K4Na2Si6O15 (space group C2/c), (10-1) surface, ending in Na over O, from the bulk band edges; r2SCAN; conduction band minimum below the vacuum level -0.61 eV
K2MoO3S (space group C2/m), (100) surface, ending in K over O, from the bulk band edges; HSE06; conduction band minimum below the vacuum level 0.60 eV
sodium pyrosulphate (100) surface (space group P-1), terminated by O over NaO, from the bulk band edges; HSE06; conduction band minimum below the vacuum level 1.04 eV
In₂Ti₂O₇ (110) surface (space group C2/m), terminated by O over O and In, from the bulk band edges; r2SCAN; conduction band minimum below the vacuum level 3.96 eV
Sr₂P₄O₁₂·6H₂O (010) surface (space group P-1), terminated by 2 H over H and O, from the bulk band edges; r2SCAN; conduction band minimum below the vacuum level 0.94 eV
ordered ZnSn₀.₅Si₀.₅As₂ (101) surface (space group I-4), terminated by As over Zn, from the bulk band edges; HSE06; conduction band minimum below the vacuum level 3.67 eV
Ba2ZrS4 (space group I4/mmm), (110) surface, ending in half a plane of S over Ba2ZrS2, from the bulk band edges; HSE06; conduction band minimum below the vacuum level 4.80 eV
SrLa₂RhO₆ (010) surface (space group P2₁/c), terminated by O over O and LaO, from the bulk band edges; r2SCAN; conduction band minimum below the vacuum level 3.93 eV
TaS₄ (11-1) surface (space group C2/c), terminated by 3 S over S, from the bulk band edges; r2SCAN+rVV10; conduction band minimum below the vacuum level 3.88 eV
PbTiO3 (space group P21/m), (100) surface, ending in Pb over O, from the bulk band edges; HSE06; conduction band minimum below the vacuum level 1.59 eV
Na₃GeTe₃ (100) surface (space group P2₁/c), terminated by Na over Te, from the bulk band edges; r2SCAN+rVV10; conduction band minimum below the vacuum level 2.84 eV
Cu2ZnSnSe3S (space group P1), (1-10) surface, ending in CuSnSeS over CuSe, from the bulk band edges; r2SCAN; conduction band minimum below the vacuum level 5.08 eV
Mg(NO3)2·2H2O (space group P21/c), (100) surface, ending in O over H, from the bulk band edges; r2SCAN+rVV10; conduction band minimum below the vacuum level 3.39 eV
anti-Ruddlesden–Popper Ca₄As₂O (101) surface, terminated by half a layer of CaO over Ca, from the bulk band edges; r2SCAN; conduction band minimum below the vacuum level 1.21 eV
Sc₂Te₅O₁₃ (021) surface (space group P-1), terminated by 2 O over Sc₂Te₃O₇, from the bulk band edges; HSE06; conduction band minimum below the vacuum level 2.87 eV
SrIrTeO₆ (10-10) surface (space group P312), terminated by Te over 2 O, from the bulk band edges; HSE06; conduction band minimum below the vacuum level 4.30 eV